Computed values

We ran r2SCAN+rVV10 on the reaction Zn-O + H2O → Zn-OH + H-O of one molecule with one Zn-O bond in ZnSnO₃ in the amorphous state (at one 1.98 Å bond picked for a low product, with the attacked Zn bonded to 5 O, and the leaving O to 2 Zn and 2 Sn at angles of 94°, 102° and 108° to the bond, in the product) (remark: a learned potential made the glass; other bonds change too; the attacked bond doesn't fully break) and found that its Zn–O distance for the scissile bond (attacked to departing atom) is 2.27 Å, its r(Zn_attacked–O_molecule) is 2.18 Å, its O–H distance (O from the molecule, H the transferred atom) is 3.23 Å and its d(O_leaving–H_transferred) is 1.08 Å.